At the r²SCAN level, the (110) face of ZrNb2C3 (P4/nmm) shows a work function Φ of 3.54 eV.

At the r²SCAN level, the (001) face of Sc3TcC4 (Immm) shows a work function Φ of 2.50 eV.

At the r²SCAN level, the (010) surface of MgMnB4 (Cmmm) shows a work function Φ of 4.72 eV.

Experimentally, TaSi2 (P6222) has a work function of 4.71 eV (298 K). At the r²SCAN level, the (20-21) face of C40 TaSi2 shows a work function Φ of 4.43 eV.